Calculated properties

Mg2Rh5SnB2 (space group P4/mbm, no. 127) was studied in r²SCAN, where its average atomic basin volume of magnesium from Bader analysis equals 5.5 Å³, its average atomic basin volume of rhodium from Bader analysis equals 18.6 Å³, its average atomic basin volume of tin from Bader analysis equals 15.5 Å³ and its average atomic basin volume of boron from Bader analysis equals 7.5 Å³.

NbPtCuZn (space group F-43m, no. 216) was studied in r²SCAN, where its average atomic basin volume of niobium from Bader analysis equals 13.2 Å³, its average atomic basin volume of platinum from Bader analysis equals 20.9 Å³, its average atomic basin volume of copper from Bader analysis equals 12.9 Å³ and its average atomic basin volume of zinc from Bader analysis equals 11.9 Å³.

Sr5Si4 (space group C2/m, no. 12) was studied in r²SCAN, where its average atomic basin volume of strontium from Bader analysis equals 22.3 Å³ and its average atomic basin volume of silicon from Bader analysis equals 38.5 Å³.

BaAg2SiF8 (space group P2/m, no. 10) was studied in r²SCAN, where its average atomic basin volume of silver from Bader analysis equals 20.9 Å³, its average atomic basin volume of barium from Bader analysis equals 24.7 Å³, its average atomic basin volume of silicon from Bader analysis equals 2.3 Å³ and its average atomic basin volume of fluorine from Bader analysis equals 13.6 Å³.

Within r²SCAN, Sr2Au15In2 (space group R-3m, no. 166) is found to have an average atomic basin volume of strontium from Bader analysis of 18.6 Å³, an average atomic basin volume of gold from Bader analysis of 20.7 Å³ and an average atomic basin volume of indium from Bader analysis of 19.8 Å³.

Y8Si3PS4 (space group R-3m, no. 166) was studied in r²SCAN, where its average atomic basin volume of yttrium from Bader analysis equals 15.6 Å³, its average atomic basin volume of silicon from Bader analysis equals 32.8 Å³, its average atomic basin volume of phosphorus from Bader analysis equals 30.9 Å³ and its average atomic basin volume of sulfur from Bader analysis equals 29.0 Å³.

AgZn2Al (space group Pmmm, no. 47) was studied in r²SCAN, where its average atomic basin volume of silver from Bader analysis equals 18.9 Å³, its average atomic basin volume of zinc from Bader analysis equals 15.2 Å³ and its average atomic basin volume of aluminum from Bader analysis equals 12.1 Å³.

Cu3Fe(PO4)4 (space group Pm) was studied in r²SCAN+U, where its average atomic basin volume of copper from Bader analysis equals 10.1 Å³, its average atomic basin volume of iron from Bader analysis equals 8.1 Å³, its average atomic basin volume of phosphorus from Bader analysis equals 2.8 Å³ and its average atomic basin volume of oxygen from Bader analysis equals 15.0 Å³.

Na6ZnBr6Cl2 (space group Fm-3m, no. 225) was studied in r²SCAN+rVV10, where its average atomic basin volume of sodium from Bader analysis equals 9.3 Å³, its average atomic basin volume of zinc from Bader analysis equals 11.8 Å³, its average atomic basin volume of bromine from Bader analysis equals 39.3 Å³ and its average atomic basin volume of chlorine from Bader analysis equals 36.2 Å³.

BaRh2GeAs (space group I4mm) was studied in r²SCAN, where its average atomic basin volume of barium from Bader analysis equals 26.8 Å³, its average atomic basin volume of rhodium from Bader analysis equals 19.0 Å³, its average atomic basin volume of germanium from Bader analysis equals 21.3 Å³ and its average atomic basin volume of arsenic from Bader analysis equals 22.1 Å³.

ZrIn5 (space group P4/mmm, no. 123) was studied in r²SCAN, where its average atomic basin volume of zirconium from Bader analysis equals 18.7 Å³ and its average atomic basin volume of indium from Bader analysis equals 26.2 Å³.

Sc2(SeO3)2(SeO4) (space group P21/c, no. 14) was studied in r²SCAN, where its average atomic basin volume of scandium from Bader analysis equals 8.4 Å³, its average atomic basin volume of selenium from Bader analysis equals 14.7 Å³ and its average atomic basin volume of oxygen from Bader analysis equals 15.8 Å³.

SrCa2Al4 (space group Immm, no. 71) was studied in r²SCAN, where its average atomic basin volume of strontium from Bader analysis equals 20.0 Å³, its average atomic basin volume of calcium from Bader analysis equals 16.8 Å³ and its average atomic basin volume of aluminum from Bader analysis equals 34.3 Å³.

Within r²SCAN, Ag2TeO4 (space group C2/m) is found to have an average atomic basin volume of silver from Bader analysis of 17.4 Å³, an average atomic basin volume of tellurium from Bader analysis of 9.3 Å³ and an average atomic basin volume of oxygen from Bader analysis of 12.6 Å³.

Y6Bi2SbSe3 (space group C2/m) was studied in r²SCAN+rVV10, where its average atomic basin volume of yttrium from Bader analysis equals 16.7 Å³, its average atomic basin volume of bismuth from Bader analysis equals 41.6 Å³, its average atomic basin volume of antimony from Bader analysis equals 40.7 Å³ and its average atomic basin volume of selenium from Bader analysis equals 33.4 Å³.

Within r²SCAN, Sr2Ni16Al (space group R3m, no. 160) is found to have an average atomic basin volume of strontium from Bader analysis of 15.9 Å³, an average atomic basin volume of nickel from Bader analysis of 13.0 Å³ and an average atomic basin volume of aluminum from Bader analysis of 6.0 Å³.

Within r²SCAN, MgNbNi2 (space group P4/mmm) is found to have an average atomic basin volume of magnesium from Bader analysis of 5.4 Å³, an average atomic basin volume of niobium from Bader analysis of 14.1 Å³ and an average atomic basin volume of nickel from Bader analysis of 18.0 Å³.

Within r²SCAN, Mg8Ag6Zn (space group R-3, no. 148) is found to have an average atomic basin volume of magnesium from Bader analysis of 8.2 Å³, an average atomic basin volume of silver from Bader analysis of 37.0 Å³ and an average atomic basin volume of zinc from Bader analysis of 17.6 Å³.

Within r²SCAN, La2Rh4P3 (space group I-4m2, no. 119) is found to have an average atomic basin volume of lanthanum from Bader analysis of 19.4 Å³, an average atomic basin volume of rhodium from Bader analysis of 18.7 Å³ and an average atomic basin volume of phosphorus from Bader analysis of 15.9 Å³.

CaRu2PN (space group Cmcm, no. 63) was studied in r²SCAN, where its average atomic basin volume of calcium from Bader analysis equals 11.9 Å³, its average atomic basin volume of ruthenium from Bader analysis equals 15.8 Å³, its average atomic basin volume of phosphorus from Bader analysis equals 15.5 Å³ and its average atomic basin volume of nitrogen from Bader analysis equals 12.4 Å³.

Ca2Rh4Sn3Ge (space group P-4m2, no. 115) was studied in r²SCAN, where its average atomic basin volume of calcium from Bader analysis equals 14.4 Å³, its average atomic basin volume of rhodium from Bader analysis equals 23.1 Å³, its average atomic basin volume of tin from Bader analysis equals 21.7 Å³ and its average atomic basin volume of germanium from Bader analysis equals 19.1 Å³.

Within r²SCAN, RbCa2Nb3O10 (space group P4/mmm) is found to have an average atomic basin volume of rubidium from Bader analysis of 28.1 Å³, an average atomic basin volume of calcium from Bader analysis of 12.4 Å³, an average atomic basin volume of niobium from Bader analysis of 9.0 Å³ and an average atomic basin volume of oxygen from Bader analysis of 15.0 Å³.

Cs2NaRuCl6 (space group P-3m1, no. 164) was studied in r²SCAN+rVV10, where its average atomic basin volume of cesium from Bader analysis equals 37.4 Å³, its average atomic basin volume of sodium from Bader analysis equals 8.2 Å³, its average atomic basin volume of ruthenium from Bader analysis equals 13.5 Å³ and its average atomic basin volume of chlorine from Bader analysis equals 30.2 Å³.

Within r²SCAN, LaPd2As2 (space group I4/mmm, no. 139) is found to have an average atomic basin volume of lanthanum from Bader analysis of 21.7 Å³, an average atomic basin volume of palladium from Bader analysis of 18.4 Å³ and an average atomic basin volume of arsenic from Bader analysis of 19.7 Å³.

Within r²SCAN, La3CoIn3Ge2 (space group P-62m, no. 189) is found to have an average atomic basin volume of lanthanum from Bader analysis of 23.5 Å³, an average atomic basin volume of cobalt from Bader analysis of 18.5 Å³, an average atomic basin volume of indium from Bader analysis of 24.7 Å³ and an average atomic basin volume of germanium from Bader analysis of 28.3 Å³.

Within r²SCAN, Ca4In5Sn2 (space group P2/m, no. 10) is found to have an average atomic basin volume of calcium from Bader analysis of 15.4 Å³, an average atomic basin volume of indium from Bader analysis of 34.2 Å³ and an average atomic basin volume of tin from Bader analysis of 34.1 Å³.

Sr3P (space group Pnma, no. 62) was studied in r²SCAN+rVV10, where its average atomic basin volume of strontium from Bader analysis equals 31.3 Å³ and its average atomic basin volume of phosphorus from Bader analysis equals 46.1 Å³.

Within r²SCAN, La4NiRh2 (space group Fdd2, no. 43) is found to have an average atomic basin volume of lanthanum from Bader analysis of 27.3 Å³, an average atomic basin volume of nickel from Bader analysis of 24.4 Å³ and an average atomic basin volume of rhodium from Bader analysis of 31.9 Å³.

Hf4ON (space group I41md) was studied in r²SCAN, where its average atomic basin volume of hafnium from Bader analysis equals 17.7 Å³, its average atomic basin volume of oxygen from Bader analysis equals 10.0 Å³ and its average atomic basin volume of nitrogen from Bader analysis equals 11.4 Å³.

CaNi2(PO4)2 (space group C2/c, no. 15) was studied in r²SCAN+U, where its average atomic basin volume of calcium from Bader analysis equals 11.9 Å³, its average atomic basin volume of nickel from Bader analysis equals 9.9 Å³, its average atomic basin volume of phosphorus from Bader analysis equals 2.8 Å³ and its average atomic basin volume of oxygen from Bader analysis equals 14.5 Å³.

Sc5PtAu2 (space group Pbam) was studied in r²SCAN, where its average atomic basin volume of scandium from Bader analysis equals 12.0 Å³, its average atomic basin volume of platinum from Bader analysis equals 35.9 Å³ and its average atomic basin volume of gold from Bader analysis equals 33.9 Å³.

C9H6IN (space group P21/c) was studied in r²SCAN+rVV10, where its average atomic basin volume of carbon from Bader analysis equals 10.6 Å³, its average atomic basin volume of hydrogen from Bader analysis equals 6.6 Å³, its average atomic basin volume of nitrogen from Bader analysis equals 15.6 Å³ and its average atomic basin volume of iodine from Bader analysis equals 42.2 Å³.